SrCaCuGe2Si (Fmmm), neutral strontium vacancy, supercell of 24 atoms
functional: r2SCAN meta-GGA
mean outward relaxation of the nearest neighbours around the defect: -0.009 Å
largest host-atom relaxation distance: 0.046 Å